Calculated properties

diffusion of the pair of substitutional Pd and a vacancy on Ni sites along the Σ5 (310)[001] symmetric tilt grain boundary in CsCl-type NiAl / r2SCAN (remark: not checked against measurements; a path might leave an antisite behind; a lower path may exist) / migration barrier E$_{m}$, [1$\bar{3}$0] direction 3.32 eV / lowest activation energy for migration along the boundary minus that in the bulk -0.83 eV / migration barrier in the easiest direction minus the bulk's, plus the segregation energy -1.60 eV